DFT results

crystal; symmetry; case; method; remark; result
NaLuTe2; P3m1; 38% unlike-species pairs, P3m1 ordering; PET-OMAD-S (machine-learned potential); -; "shear sound speed (polycrystalline) 1.310 km s⁻¹; elastic-constant Debye temperature TD 141.2 K"
TiCo2CuAl2; Amm2; -; EAM (force field); doubtful: it relaxed to a cell whose proportions differ from the given one's by over 8%; average volume per atom 14.1 Å^3/atom
Mn3Sn2; Pnma; under +5.4% shear between [100] and [010]; PET-OMat-S (machine-learned potential); -; "E(ε) − E(0) 9.155 meV per atom; shearing stress 3.045 GPa"
Nb3CoNi2Si3; P3m1; -; PBEsol; -; N(E) within ~0.2 eV of EF 0.482 states/eV per atom
rock salt NaF; Fm-3m; -0.8% equibiaxial strain in (001); PBEsol+D3(BJ); -; "hole effective mass mh* harmonically averaged over directions 2.229 m₀; E(ε) − E(0) 0.970 meV per atom; average in-plane stress (tensile positive) -1.189 GPa"
CdLa2MnO6; R3; R3 order with 57% unlike pairs; r²SCAN; -; average volume per atom 13.3 Å^3/atom
TaTi2O6; P-31m; 33% unlike-species pairs, P-31m ordering; MGGAC; -; "N(E) within ~0.4 eV of EF 0.393 states/eV per atom; spin polarization near the Fermi level 63.15 %; max. atomic spin moment ms 0.442 μ_B"
B2 TiRu; Pm-3m; +6.75% shear strain between [110] and [001]; r²SCAN; doubtful: two programs disagree under PBEsol; "refractive index at 589 nm 5.473; imaginary part of the refractive index at 193 nm 2.858"
PdPt3In4; Im-3m; -; HISS+SOC; -; calculated band-gap energy 0.00 eV
Lu8O8H7F; R3m; at p = 20 GPa; r²SCAN; -; hole effective mass mh* harmonically averaged over directions 1.290 m₀
CrPd2Zn6; C2/m; -; PBEsol; -; "N(E) within ~0.2 eV of EF 0.384 states/eV per atom; spin polarization near the Fermi level 18.18 %; max. atomic spin moment ms 3.269 μ_B"
TaPtSi; F-43m; -; vdW-DF-cx; -; average volume per atom 17.8 Å^3/atom
ZnGaF5; Immm; -1.5% uniaxial strain along [100]; r²SCAN; -; calculated minimum direct energy gap 5.062 eV
NbMo2SiC4; P3m1; 40% unlike-species pairs, P3m1 ordering; PET-OMat-S (machine-learned potential); -; energy measured from that of the P3m1 ordering with an unlike-pair fraction of 20% -6.380 meV per atom
CdMg4O5; I4/mmm; -; HSE06; -; calculated band-gap energy 2.97 eV
Pt5Cu7; Cm; +3% equibiaxial strain in (001), other strain components zero; r²SCAN; -; calculated band-gap energy 0.00 eV